| compound | space group | method | remark | mixing energy relative to SnGeSi₂O₈ and SnPbSi₂O₈ in the Pm structure [meV atom⁻¹] |
|---|---|---|---|---|
| Sn₂PbGeSi₄O₁₆ | Cm | rSCAN | doubtful: it includes the strain energy of another functional's geometry | 8.957 |